crystal, symmetry, case, method, cleavage energy [meV/Å²], tensile surface stress averaged over directions [N/m]
trigonal AsSe, P-3m1, "(0001)-oriented surface, outermost layer Se, subsurface As, Se, As, Se and As", r2SCAN+rVV10, 21.1, 0.2
monoclinic Ta2PtS6, C2/m, "(20-1)-oriented surface, outermost layer S, subsurface 2 S", r2SCAN+rVV10, 24.4, 0.1
Sb2Se2S, R-3m, "(0001) surface, ending in Se over Sb", r2SCAN+rVV10, 20.1, 0.1
monoclinic BiInS, C2/m, "(100)-oriented surface, outermost layer S, subsurface Bi", r2SCAN+rVV10, 21.9, 0.1
NiO2, R-3m, "(0001) surface, ending in O over Ni", r2SCAN+U+rVV10, 25.0, 0.2
rhombohedral Ge2O3, R-3, "(0001)-oriented surface, outermost layer Ge, subsurface 3 O", r2SCAN+rVV10, 17.6, 0.0
orthorhombic Si2Se, Cmcm, "(010)-oriented surface, outermost layer Se, subsurface Si", r2SCAN+rVV10, 18.6, 0.1
monoclinic TaS3, -, "(10-1)-oriented surface, outermost layer S, subsurface 2 S", r2SCAN+rVV10, 24.2, 0.1